DFT results

* Mg(BF4)2 (C2/m): DFT (r2SCAN) slope of the VB edge energy vs. temperature at room temperature in a fixed cell 0.82 meV/K, fixed-lattice zero-point renormalisation of the valence band edge 875 meV, phonon-induced shift of the valence band top at room temperature in a fixed cell 1035 meV
* tetragonal ordered Mg0.2Cd0.8O (I-4, No. 82): DFT (r2SCAN) slope of the CB edge energy vs. temperature at room temperature in a fixed cell -0.09 meV/K, zero-point shift ΔE_CBM excluding lattice expansion -45 meV, CB edge energy shift ΔEc at room temperature excluding lattice expansion -61 meV
* orthorhombic Rb2HgS2 (Pbcm, No. 57): DFT (r2SCAN) slope of the CB edge energy vs. temperature at room temperature in a fixed cell -0.62 meV/K, zero-point shift ΔE_CBM excluding lattice expansion -98 meV, CB edge energy shift ΔEc at room temperature excluding lattice expansion -240 meV
* alpha-Al2O3: DFT (r2SCAN) slope of the VB edge energy vs. temperature at room temperature in a fixed cell 0.32 meV/K, fixed-lattice zero-point renormalisation of the valence band edge 437 meV, phonon-induced shift of the valence band top at room temperature in a fixed cell 473 meV
* tetragonal AgCuCdSiTe4 (I-4, No. 82): DFT (r2SCAN) slope of the CB edge energy vs. temperature at room temperature in a fixed cell -0.14 meV/K, zero-point shift ΔE_CBM excluding lattice expansion -16 meV, CB edge energy shift ΔEc at room temperature excluding lattice expansion -48 meV
* dolomite CaMg(CO3)2 (R-3): DFT (r2SCAN) slope of the CB edge energy vs. temperature at room temperature in a fixed cell -0.57 meV/K, zero-point shift ΔE_CBM excluding lattice expansion -497 meV, CB edge energy shift ΔEc at room temperature excluding lattice expansion -587 meV
* tetragonal AgCuGa2Se4 (I-4, No. 82): DFT (r2SCAN) slope of the CB edge energy vs. temperature at room temperature in a fixed cell -0.07 meV/K, zero-point shift ΔE_CBM excluding lattice expansion -15 meV, CB edge energy shift ΔEc at room temperature excluding lattice expansion -28 meV
* 4H-SiC: DFT (r2SCAN) slope of the CB edge energy vs. temperature at room temperature in a fixed cell -0.10 meV/K, zero-point shift ΔE_CBM excluding lattice expansion -92 meV, CB edge energy shift ΔEc at room temperature excluding lattice expansion -105 meV
* delafossite YCuO2 (R-3m, No. 166): DFT (r2SCAN) slope of the VB edge energy vs. temperature at room temperature in a fixed cell 0.22 meV/K, fixed-lattice zero-point renormalisation of the valence band edge 170 meV, phonon-induced shift of the valence band top at room temperature in a fixed cell 214 meV
* tetragonal Hg3BeTe4 (I-42m, No. 121): DFT (r2SCAN) slope of the VB edge energy vs. temperature at room temperature in a fixed cell 0.01 meV/K, fixed-lattice zero-point renormalisation of the valence band edge 14 meV, phonon-induced shift of the valence band top at room temperature in a fixed cell 11 meV
* cubic ZnIr2S4 (Fd-3m, No. 227): DFT (r2SCAN) slope of the CB edge energy vs. temperature at room temperature in a fixed cell -0.15 meV/K, zero-point shift ΔE_CBM excluding lattice expansion -27 meV, CB edge energy shift ΔEc at room temperature excluding lattice expansion -58 meV
* monoclinic CuInTeS (Cc, No. 9): DFT (r2SCAN) slope of the VB edge energy vs. temperature at room temperature in a fixed cell 0.01 meV/K, fixed-lattice zero-point renormalisation of the valence band edge 11 meV, phonon-induced shift of the valence band top at room temperature in a fixed cell 10 meV
* monoclinic Ga4SiO8 (C2/m, No. 12): DFT (r2SCAN) slope of the CB edge energy vs. temperature at room temperature in a fixed cell -0.27 meV/K, zero-point shift ΔE_CBM excluding lattice expansion -181 meV, CB edge energy shift ΔEc at room temperature excluding lattice expansion -222 meV
* monoclinic In2Se5 (Cc, No. 9): DFT (r2SCAN) slope of the CB edge energy vs. temperature at room temperature in a fixed cell -0.38 meV/K, zero-point shift ΔE_CBM excluding lattice expansion -37 meV, CB edge energy shift ΔEc at room temperature excluding lattice expansion -129 meV
* rhombohedral La6MoO12 (R-3, No. 148): DFT (r2SCAN) slope of the VB edge energy vs. temperature at room temperature in a fixed cell 0.60 meV/K, fixed-lattice zero-point renormalisation of the valence band edge 351 meV, phonon-induced shift of the valence band top at room temperature in a fixed cell 462 meV
* orthorhombic CdGaON (Pca2_1, No. 29): DFT (r2SCAN) slope of the VB edge energy vs. temperature at room temperature in a fixed cell 0.20 meV/K, fixed-lattice zero-point renormalisation of the valence band edge 106 meV, phonon-induced shift of the valence band top at room temperature in a fixed cell 141 meV